First-principles data

compound	symmetry	system	method	remark	result
monoclinic ZrO2	P21/c	Ca on Zr's site, charge -1, spin 1/2, about C1 symmetry, nucleus: Zr with 7 O at 2.05 to 2.24 Å, 2.22 Å from the atom with the most spin	HSE06	this charge is never the stable one; the isotropic part is numerically unsure by about 3 MHz; the isotropic part lacks core polarization	⁹¹Zr principal hyperfine coupling constant of smallest magnitude 8.91 MHz; ⁹¹Zr hyperfine interaction tensor eigenvalue of second-largest magnitude 9.71 MHz; ⁹¹Zr principal hyperfine coupling constant of largest magnitude 10.9 MHz
reaction SiH4* → SiH3* + H* on Si-terminated IrSi(011) (axes b < a < c) precovered with 2.5 CH2CHCH2 per nm²	-	1.57 nm² surface supercell	optB88-vdW//rev-vdW-DF2	the same calculation in rev-vdW-DF2 missed its lab check on clean surfaces' barriers	activation barrier relative to the adsorbed reactant 0.17 eV; activation barrier for the back reaction starting from separately adsorbed products 1.89 eV
reaction Ru(C6H6)(tmm)* → Ru(CH2C(CH)CH2)(C6H6)* + H* on Ru(0001) precovered with 3.1 tmm per nm²	-	1.59 nm² cell, tmm: trimethylenemethane	optB88-vdW//rev-vdW-DF2	the same calculation in rev-vdW-DF2 missed its lab check on clean surfaces' barriers; it binds differently on the clean surface	TS energy shift, covered minus clean surface, gas-referenced 2.53 eV
near-interface Ga vacancy, SiO2 on (1-100) GaN	-	6.3 Å from the interface 1 plane, in GaN, coordinated to 4 N	TASK	one site in one model; the same calculation in HSE06 missed its lab check	(0/-1) charge transition level above the VBM of GaN 0.93 eV; (-1/-2) charge transition level above the VBM of GaN 1.35 eV; (-2/-3) charge transition level above the VBM of GaN 1.87 eV
w-aluminum nitride	-	Ir_{Al} center, spin-1/2 center with charge +1 and roughly C1 symmetry	PBEsol on HSE06 geometries	-	N↑ − N↓ summed over all Al atoms 0.09 electrons; N↑ − N↓ summed over all Ir atoms 0.51 electrons; N↑ − N↓ summed over all N atoms 0.41 electrons
the reaction OCFO* → CFO* + O* on Ir(100)	-	-	RPBE//rev-vdW-DF2	not checked against measurements	reaction energy at infinite separation of the adsorbed species 0.18 eV
α-Al2O3	R-3c	Mg on Al's site next to a vacancy of O, net spin 0 μB at charge +1 and 1 μB at charge 0	DD-r2SCAN	such values missed their lab check	vertical optical emission energy, conduction band to defect, charge +1 before capture 3.53 eV; vertical absorption energy for exciting an electron from the defect at charge 0 to the conduction band 6.83 eV; vertical photoluminescence energy for hole capture at charge 0 3.32 eV; vertical optical ionization energy, hole to the valence band, initial charge state +1 6.62 eV
single adatom of Co on Cu(111) with one quarter of its top-layer sites taken by Pb	-	-	transition-state theory on r2SCAN+rVV10	not checked against measurements; the added element's arrangement is assumed	hopping rate per path in the easiest direction at 25 °C 310 s⁻¹; hopping rate per path in the easiest direction at 100 °C 31000 s⁻¹; hopping rate per path in the easiest direction at 250 °C 6.1e+06 s⁻¹; hopping rate per path in the easiest direction at 400 °C 1.1e+08 s⁻¹
Cu(C5H7O2)(H2O)(aq) + C5H7O2⁻ = Cu(C5H7O2)2⁻ + H2O	-	ligand, in any protonation state: acetylacetonate	ωB97M-V/SMD//B3LYP-D4 with 12 explicit outer waters	this method missed its lab check; the method's mean absolute error on like measurements is 2.5 log units	log10 of the complex formation constant at 25 °C 4.0; standard Gibbs energy of reaction (ΔrG°) at 25 °C -23.0 kJ/mol
Hf0.5Zr0.5O2/SiO2 on Si(001)	-	Zr atom (bonded to 5 O at 2.00 to 2.37 Å and 1 H at 2.28 Å; bonded to the added H; 4.8 Å into the amorphous Hf0.5Zr0.5O2 from the SiO2/Hf0.5Zr0.5O2 interface nearest the channel's upper face) at interstitial H (charge -1; 4.4 Å into the amorphous Hf0.5Zr0.5O2 from the SiO2/Hf0.5Zr0.5O2 interface nearest the channel's lower face) in a stack	PBEsol ΔSCF on HSE06 geometries	atoms' shifts narrowly missed their lab check; one small model of the interface; includes a wider rearrangement of the stack; a final state kept from drawing electrons into an empty level	ΔBE(Zr 3d) vs. the interior mean of defect-free amorphous Hf0.5Zr0.5O2 -0.13 eV; initial-state (IS) core-level shift ΔEIS of Zr 3d, with the mean binding energy inside the defect-free amorphous Hf0.5Zr0.5O2 taken as zero -0.05 eV; final-state contribution to the Zr 3d core-level shift relative to the mean line inside defect-free amorphous Hf0.5Zr0.5O2 -0.08 eV
an extra Ag atom in organosilicate glass (SiCOH) with one methyl group to three Si	-	charge +2, mean over cells' lowest sites	r2SCAN	this method missed its lab check; the glass is a bond-switching model	d_min(Ag–X), X = any neighbouring atom 2.22 Å
N occupying the oxygen site in amorphous 2:3:1 In-Ga-Zn oxide	-	O site with Ga–O = 1.98 Å and In–O = 2.14, 2.20, 2.28 Å before defect formation	DD-PBE0	a learned potential made the glass; not checked against measurements, and a related check on crystals missed; a single hole may be bound too weakly; one site in one model	effective correlation energy U -1.89 eV
dried amorphous SiO2 surface with strained, exposed Si and a free OH density of 1.4 nm⁻²	-	C atom (bonded to 3 H and C; 3.6 Å above the adsorbate-free surface's top heavy atom) of intact adsorbed AlEt3, surface coverage 0.69 nm⁻²	HSE06 ΔSCF on r2SCAN+rVV10 geometries	its lab check passed, but had no case like this; one small patch, and a learned potential made the glass; the surface is metastable, as it has a lower form; at best metastable, as a reacted form is lower	binding energy Eb of the carbon 1s level with respect to the vacuum level of the surface without adsorbates (calibrated to one measured line) 289.54 eV
indium zinc oxide (amorphous, 2 In per 1 Zn)	-	O atom (bonded to 2 In and 1 Zn; to 2 In and 2 Zn without the defect; 3.45 Å from the defect) at two interstitial H from a split H2 (charge 0; as one H on metal and a hydroxyl; the metals nearest to either H are Zn at 1.7 Å, In at 2.1 Å, In at 2.6 Å, In at 2.8 Å and In at 2.9 Å)	r2SCAN	not checked against measurements; a learned potential made the glass; with the core hole its sign may differ	ΔEB(O 1s, initial state) with respect to the pristine-film O average -0.34 eV; ΔEB(O 1s, initial state) with respect to the same site in the defect-free cell 0.03 eV
non-crystalline In–Ga–Zn oxide with [In]:[Ga]:[Zn] = 1:3:2	-	O atom (bonded to 1 In, 1 Ga and 1 Zn; 3.47 Å from the defect) at an O vacancy with one H 2.5 Å away (charge -1; as H on metal; the missing O was bonded to 2 In, 1 Ga and 1 Zn; the metals nearest to the vacant site are In at 1.8 Å, In at 1.9 Å, Ga at 2.3 Å, Zn at 2.5 Å and Zn at 3.7 Å)	r2SCAN	not checked against measurements; a learned potential made the glass; metals trap two of the electrons, and in HSE06 such forms are almost never as stable as charge +1; without the cell's charged background, about 0.2 eV higher per unit of positive charge; with the core hole its sign may differ	ΔEB(O 1s, initial state) with respect to the pristine-film O average -0.58 eV; ΔEB(O 1s, initial state) with respect to the same site in the defect-free cell -0.33 eV
HfO2	Pca21	Sc on Hf's site next to Ti on Hf's site, charge 0, spin 1/2, about C1 symmetry, nucleus: O with 3 Hf at 2.13 to 2.21 Å and 1 Ti at 2.28 Å, 2.61 Å from the atom with the most spin	HSE06	a lower, rearranged state exists; the electron may be partly the host's own	¹⁷O HFC principal value Aii (lowest in magnitude) -2.73 MHz; principal component of A(¹⁷O) with the second-largest magnitude -2.95 MHz; oxygen-17 hyperfine interaction tensor eigenvalue farthest from zero -23.1 MHz; core-polarization contribution to the ¹⁷O isotropic hyperfine coupling constant 5.44 MHz
Pca2₁ Hf0.5Zr0.5O2 with 3.12% Ba on cation sites, compensated by vacancies on 1.56% of O sites	-	(001) film, in-plane biaxial strain -3%, a single quasi-random Zr16Hf15BaO63 configuration, best (lowest) unconstrained path found for reversing P in 32 f.u.	LDA	not checked against measurements; the path passes a structure below both polar states	energy barrier for polarization reversal 25.4 meV per formula unit
solid Hf(C6H6NO)2(OiPr)2 (C6H6NO has SMILES Cc1cccc([O-])n1)	-	molecular crystal, space group P21/c, Z = 8 in the primitive cell, hypothetical structure based on the Ti analogue	r2SCAN+rVV10//rev-vdW-DF2	the same calculation in rev-vdW-DF2 missed its lab check on differences between like compounds	sublimation energy at 0 K without ZPE 139.7 kJ/mol; enthalpy of sublimation at 298 K, estimated as the static sublimation energy minus 2RT 134.8 kJ/mol
monoclinic As2Se3	P21/c	interstitial Ni	HSE06	-	r_min(Ni–Se), charge state q = +2 2.53 Å; r_min(Ni–Se), charge state q = +1 2.48 Å; r_min(Ni–As), charge state q = 0 2.29 Å; r_min(Ni–As), charge state q = -2 2.22 Å
the reaction Pt(CH3)2(CO)2* → Pt(CH3)2(CO)* + CO* on Si-terminated PtSi(011) (axes b < a < c) precovered with 5.7 I per nm²	-	1.58 nm² cell	RPBE//rev-vdW-DF2	the barrier may be too high, as the path starts above the reactants' lowest state; no saddle was found on the path	highest energy on the proposed pathway, relative to the vapor-phase reactant 1.44 eV
additional cobalt atom in the amorphous Al2SiO5 matrix	-	mean of per-cell minimum-energy sites	r2SCAN	not checked against measurements; a learned potential made the glass	double donor level (+1/+2) above Ev 2.32 eV; transition level (−1/+1) above Ev 3.40 eV
amorphous In-Ga oxide (In:Ga = 1:5)	-	O atom (bonded to 1 In and 2 Ga; 3.88 Å from the defect) at interstitial H (charge -1; as H on metal; nearest metals In at 1.8 Å, Ga at 2.5 Å, Ga at 2.7 Å, Ga at 2.9 Å and Ga at 3.0 Å)	r2SCAN	not checked against measurements; a learned potential made the glass; usually not the lowest form at this charge; without the cell's charged background, about 0.2 eV higher per unit of positive charge; with the core hole its sign may differ	ΔEB(O 1s, initial state) with respect to the pristine-film O average 0.19 eV; ΔEB(O 1s, initial state) with respect to the same site in the defect-free cell -0.03 eV
one Ga atom on a free-standing pristine PtS2 monolayer with the octahedral 1T structure	-	-	RPBE on r2SCAN+rVV10 geometries	the same calculation in r2SCAN+rVV10 missed its lab check; at its deepest site the atom has taken the place of one Pt, which it pushed off	E_sheet + E_free atom − E_sheet+atom at the most stable site 2.09 eV
interstitial H in amorphous In-Ga-Zn oxide (In:Ga:Zn = 1:1:2)	-	162-atom sample no. 2, Fermi level at the conduction band minimum, against ½H2	DD-PBE0	a learned potential made the glass; not checked against measurements	min. E_f over sites (charge state +1) -0.42 eV